r2SCAN gives a Zn atom (bonded to 4 O; to 5 O without the defect; 3.91 Å from the defect) at an O vacancy (charge 0; the missing O was bonded to 1 In, 1 Ga and 2 Zn; nearest metals Zn at 1.8 Å, Ga at 1.9 Å, In at 2.0 Å, Zn at 2.5 Å and Zn at 3.7 Å) in amorphous InGaZnO4 quenched at 270 K/ps (remark: not checked against measurements; a learned potential made the glass; with the core hole its sign may differ) an initial-state Zn 1s binding-energy shift (relative to its element's mean in the defect-free film) of 0.30 eV and an initial-state Zn 1s binding-energy shift (relative to the same atom without the defect) of 0.03 eV.